Computed values

At the PBEsol level, the V_Zn× defect in Ba3 Pd2 Zn3 (space group #63) (at the Zn-rich extreme) shows a formation energy of 0.6 eV.